Calculated properties

Compound; Symmetry; System; Functional; Remark; Isotropic ⁴³Ca hyperfine coupling a [MHz]; Axial ⁴³Ca hyperfine coupling b (A∥ = a + 2b) [MHz]
diamond cubic Si; Fd-3m, #227; Ca_i, charge +1, spin 1/2, about C3v symmetry, nucleus: Ca with 10 Si at 2.55 to 2.83 Å, part of the defect and with the most spin; DD-PBE0 on HSE06 geometries; "probably depends on the cell's size; the isotropic part lacks core polarization"; -0.23; -0.39